K6SO5 (P31m, #157); LDA (remark: doubtful: the cell and its end members may not have kept one structure); formation energy referenced to the P-62m phases of KS and KO -2.957 meV per atom
K3S2O (P3); LDA (remark: doubtful: the cell and its end members may not have kept one structure); formation energy referenced to the P-62m phases of KS and KO -26.54 meV per atom